Simulation summary

| crystal | symmetry | case | functional | result |
|---|---|---|---|---|
| tetragonal Ta28AgTe4Se4 | P-42m | - | r2SCAN+rVV10 | modulus of rigidity 35 GPa; elastic modulus (E) 95 GPa |
| orthorhombic ordered Mg0.5Zn0.5O | Pmc21 | - | HSE06 hybrid DFT | ΔEf -2.1 eV atom⁻¹ |
| monoclinic Na5SrGeSb5(PO4)12 | P2/m | face: (0 0 1) | r2SCAN, with faces that a learned potential relaxed and DFT didn't | E_form of a 5 nm particle from MLFF-relaxed slabs not re-relaxed in DFT -2.087 eV atom⁻¹ |
| Ti2WB6 | P6/mmm | - | r2SCAN meta-GGA | ΔEf -0.8 eV atom⁻¹ |
| monoclinic HgIn2GaSnP5 | P21 | - | r2SCAN+rVV10 | volume 24 Å³ per atom |
| tetragonal Ag2MgSiSe4 | I-42m | - | r2SCAN+rVV10 | volume 25 Å³ per atom |
| (010) orthorhombic Mn5Ga2N surface | Cmmm | - | RPBE | ΔE_H (RPBE) -0.11 eV; ΔE_N (RPBE) -0.62 eV; RPBE adsorption energy difference E_ads(H) − E_ads(N) 0.51 eV |
| (01-12) rhombohedral Hf3N2 surface | R3m | - | r2SCAN meta-GGA | surface energy 2.1 J m-2 |
| (001) orthorhombic PtSbI surface | Pmmn | - | r2SCAN+D3 | surface energy 0.2 J m-2 |
| (100) tetragonal Sr11Pb4Ti10O35 surface | I4 | - | r2SCAN meta-GGA | surface energy 1.1 J m-2 |
| La6Rh5 | P-31c | (10-10) surface | r2SCAN meta-GGA | surface energy 1.0 J m-2 |
| orthorhombic KSiAsTe | Pca21 | - | r2SCAN meta-GGA | magnetic moment 0.0 μ_B/atom |
| strontium hexaaluminate (SrAl12O19) | - | - | r2SCAN meta-GGA | ρ 4.03 g/cc; E_compound − E_competing phases -5 meV per atom; E_coh per atom 6.41 eV atom⁻¹ |
| tetragonal ZrSn2 | I4/mcm | - | r2SCAN meta-GGA | volume 27 Å³ per atom |
| Rh3SbTe2 | P63/mmc | (0001) surface | r2SCAN+rVV10 | surface energy 0.2 J m-2 |
| tetragonal Ru2TlAs2 | I4/mmm | - | r2SCAN meta-GGA | magnetic moment 0.0 μ_B/atom |
| trigonal MgRu3 | P-3m1 | - | r2SCAN meta-GGA | ρ 9.34 g/cc; E_coh per atom 5.06 eV atom⁻¹; DOS(EF) 0.675 per eV per atom |
| Cs6Pb5InBr18 | P21 | - | r2SCAN+rVV10 | ΔEf -1.5 eV atom⁻¹ |
| rhombohedral NaInS2 | R-3m | - | r2SCAN meta-GGA | ΔEf -1.1 eV atom⁻¹ |
| Zr9C8 | P-31m | - | r2SCAN meta-GGA | ΔEf -1.0 eV atom⁻¹ |
| (1-11) triclinic Li7AlNb2O10 surface | P-1 | - | r2SCAN meta-GGA | surface energy 0.9 J m-2 |
| tetragonal Hf2Ni2SnGe | P-4m2 | - | r2SCAN+rVV10 | volume 17 Å³ per atom |
| Ni3Rh2O6 | C2/m | - | r2SCAN+U | maximum local magnetic moment 1.65 μ_B; saturation magnetisation μ_0M_s 0.00 T; lowest energy among non-FM spin configurations, referenced to FM -10 meV per magnetic atom |
| NdAsO3 | Pnma | - | r2SCAN meta-GGA | ΔEf -2.5 eV atom⁻¹ |